Computed values

HSE06 run on CaZnO2 (calcium zinc oxide) (space group P3m1), (11-20) plane strained biaxially by -4.5%, remaining dimensions unchanged finished: computed band gap = 3.45 eV
LAK run on In3GaAlP5 (space group Imm2), +1.8% shear strain between [100] and [010] finished: computed band gap = 2.02 eV
LDA run on CdGeNSb (space group P3m1) finished: computed band gap = 0.00 eV
r2SCAN run on TiVCN (space group P4/mmm), +3% uniaxial deformation along [001] finished: computed band gap = 0.00 eV
r2SCAN run on K4Cd2CS2 (space group P4/mmm), at 1 GPa finished: computed band gap = 0.00 eV
LDA run on BiSbS3, 2D sheet, in-plane strain: -1.6%, biaxial finished: computed band gap = 0.90 eV
HSE06@PBE run on SiO2 (space group C2221), +2% biaxial strain in the (001) plane, other dimensions held finished: computed band gap = 7.43 eV [lab value: unstrained SiO2 (quartz, P3121): band gap 9.0 eV (approximate)]
LDA run on ordered In0.5Al0.5Sb (space group P3m1) finished: computed band gap = 0.32 eV